First-principles data

Task: estimate the r2SCAN result for Pt2Sr2O7 [Fd-3m].
Answer: interband ε_2 at 0.5 eV 29, interband ε_2 at 0.75 eV 11, interband ε_2 at 1 eV 7.5, interband ε_2 at 1.25 eV 3.6, interband ε_2 at 1.5 eV 1.8 and interband ε_2 at 2 eV 1.7

Q: What does r2SCAN give for Zn6TiZr2 [P6/mmm]?
A: The single-crystal elastic constant C11 is 225 GPa, the single-crystal elastic constant C12 is 55.0 GPa, the single-crystal elastic constant C13 is 75.7 GPa, the single-crystal elastic constant C33 is 147 GPa and the single-crystal elastic constant C44 is 72.6 GPa.

Q: What does r2SCAN give for CoGaAl [Pnma]?
A: The average volume per atom is 14.7 Å3/atom.

Q: What does r2SCAN+rVV10 give for Ba8As5 [C2/m]?
A: The d(log moment)/d(log volume) is -0.56 and the incompressibility K is 14.4 GPa.

Q: What does r2SCAN+rVV10 give for Bi5La6Te [C2/m]?
A: The worst-axis resistivity scaling figure of merit ρ_0 × λ is 49.3 ×10⁻¹⁶ Ω m².

Task: estimate the r2SCAN result for ZrCuInGa [Pmmm].
Answer: single-crystal elastic constant C44 72.3 GPa, single-crystal elastic constant C55 65.7 GPa and single-crystal elastic constant C66 78.6 GPa

Task: estimate the r2SCAN+rVV10 result for SnClF3 [R-3].
Answer: in-plane m_e* 0.76 mₑ, density of states effective mass for electrons 0.74 mₑ, effective conduction band density of states (300 K) 1.6e+19 cm⁻³, ΔE to next CB 1.92 eV, m_h* 13 mₑ and valence band DOS mass 20 mₑ

Q: What does HSE06 give for CrTeS [F-43m]?
A: The calculated E_gap is 0.00 eV.

Q: What does r2SCAN+U give for Sr3BiMn2Ti2O12 [C2/m]?
A: The effective mass of electrons is 2.70 mₑ.

Task: estimate the r2SCAN result for U3BiN4 [P4/mmm].
Answer: N(E_F) 0.33 per eV per atom

Q: What does r2SCAN give for Re2Pm5O12 [C2/m]?
A: The E_form is -3.08 eV per atom.

Task: estimate the r2SCAN+rVV10 result for SnBeK2Se4 [I-4].
Answer: E_form -1.00 eV per atom